Calculated properties

MgPd2Sc3 (#123) was studied in PET-OMat-S (machine-learned potential), where its elastic modulus C44 equals 42.66 GPa, its Poisson's ratio from the Hill-averaged bulk and shear moduli equals 0.317, its longitudinal sound velocity v_l (polycrystalline) equals 4.721 km s⁻¹, its polycrystalline shear wave velocity equals 2.443 km s⁻¹ and its θ_D from elastic constants equals 301.0 K.
Within r2SCAN+D3(BJ)-ATM, CdMg2CaO4 (#65) (ε_biax = -1.5% in the (001) plane) is found to have an E_strained − E_unstrained of 4.880 meV per atom and a half-trace of the in-plane stress tensor (compression negative) of -4.588 GPa.
ZrTi2O (Imma) was studied in DFT (LDA), where its calculated E_g equals 0.00 eV.
CaPb2SnTe4 (P2/m) (+2.4% uniaxial strain along [001], other dimensions held) was studied in DD-r2SCANH, where its calculated smallest direct gap equals 0.970 eV.
Within DFT (r2SCAN), SnCd2SiAs4 (#121) (uniaxial strain ε = +3.6% along [100]) is found to have a c-axis length of 12.16 Å, a crystal density of 5.289 g cm⁻³, an average nearest-neighbor distance of 2.486 Å, a smallest first-neighbour distance of arsenic of 2.391 Å, a longest As bond length in the first coordination shell of 2.682 Å and a mean transverse normal strain of -1.243 %.
RuRbKO2Cl4 (#119) was studied in DFT (r2SCAN), where its crystal density equals 2.966 g cm⁻³, its average nearest-neighbor distance equals 2.386 Å, its lattice parameter a equals 7.123 Å, its c-axis length equals 8.816 Å, its avg. distance from Rb to its 12 NNs equals 3.431 Å and its avg. distance from K to its 12 NNs equals 3.431 Å.
CuAgSb (#216) was studied in DFT (LDA) (remark: without LO-TO splitting), where its maximum zone-center phonon frequency (no LO-TO splitting) equals 188 1/cm.
TlSbF6 (#12) was studied in HISS, where its calculated smallest direct gap equals 6.132 eV.
Within hybrid DFT (HSE06), Bi3Ca2 (#71) is found to have an E_form of -0.68 eV/atom.
Sc2CS (I-42d) was studied in hybrid DFT (HSE06), where its calculated E_g equals 1.92 eV.
Within OFR2, AlPtRuTi (#99) is found to have an E_form of -0.89 eV/atom.
NiCuScY (#216) was studied in DFT (r2SCAN), where its E_form equals -0.30 eV/atom.
Within HSE06+BSE, ordered AlP0.5As0.5 (#160) (keeping the Ga2PAs lattice) is found to have a refractive index at 589 nm including excitonic effects of 3.247.
Within r2SCAN+SOC, Bi2SnAu3 (#139) is found to have a DOS near E_F (about ±0.2 eV) of 0.453 states/eV per atom.
Within DFT (r2SCAN), AgRu (#221) (remark: without LO-TO splitting) is found to have a maximum zone-center phonon frequency (no LO-TO splitting) of 221 1/cm.
Cu3Ni2Zr (#191) was studied in PET-OMat-S (machine-learned potential), where its V/N equals 13.4 A^3/atom.
Within DFT-PBEsol, In3Ga2AlP2As4 (P1) is found to have a calculated Vickers hardness (empirical relation) of 5.215 GPa, a longitudinal sound velocity v_l (polycrystalline) of 4.750 km s⁻¹, a polycrystalline shear wave velocity of 2.638 km s⁻¹ and a θ_D from elastic constants of 301.9 K.
MoSiGe (#153) (P = 9 GPa) was studied in DFT (r2SCAN) (remark: without LO-TO splitting), where its maximum zone-center phonon frequency (no LO-TO splitting) equals 378 1/cm.
Within DFT-PBEsol, Mg3ZnO4 (C2/m) (at 4.5 GPa) is found to have a V/N of 9.2 A^3/atom.
Within DFT-PBEsol, zinc-blende AlN is found to have a calculated E_g of 3.19 eV. Measurements on it find a band gap of 5.4 eV (zincblende, 298 K).
ScSbS3 (R3c) was studied in PET-OMat-S (machine-learned potential), where its E_form equals -1.04 eV/atom.
MgHg3SSe2Te (Cm) (-1.2% biaxial strain in the (100) plane) was studied in DFT (r2SCAN), where its lattice parameter a equals 8.752 Å, its unit-cell parameter b equals 8.604 Å, its c-axis length equals 7.425 Å, its crystal density equals 6.804 g cm⁻³, its average nearest-neighbor distance equals 2.563 Å and its smallest first-neighbour distance of tellurium equals 2.784 Å.
CrRbF6 (#148) (ε_biax = -1.2% in the (0001) plane) was studied in LDA+U, where its maximum spin magnetic moment on a single atom equals 1.065 μB, its E_strained − E_unstrained equals 1.726 meV per atom and its half-trace of the in-plane stress tensor (compression negative) equals -1.007 GPa.
Within DFT (r2SCAN), Cu2PS4 (#121) (under biaxial strain of +2.4% in the (001) plane, other dimensions fixed) is found to have an average nearest-neighbor distance of 2.133 Å, a smallest first-neighbour distance of sulfur of 2.065 Å and a longest S bond length in the first coordination shell of 2.304 Å.